When C on Si's site next to interstitial O in alpha-quartz SiO2 (space group P3221) (charge 0, atom: Si with 4 O at 1.61 to 1.66 Å, 2.7 Å from the defect) is calculated with r²SCAN, the Bader charge of Si (ground state) is 3.23 e and the change in the Bader charge of Si (from the perfect crystal) is 0.00 e. When a surface Si atom (bonded to 3 Si, and to Cl of the adsorbate; 0.3 Å below the adsorbate-free surface's top heavy atom; one of 2 alike) beside reacted PCl3 (split into P (on Si) and 3 × Cl (on Si)) on pristine p(2×2)-reconstructed Si(100) with buckled dimers (coverage = 0.85/nm2) is calculated with r²SCAN on r²SCAN+rVV10 geometries (remark: other products may be lower), the Bader charge of Si (ground state) is 0.73 e, the Bader charge of Si (with the core hole, counting its charge) is -0.48 e and the range of the initial-state Si 2p3/2 shifts over the like atoms (highest less lowest) is 0.18 eV.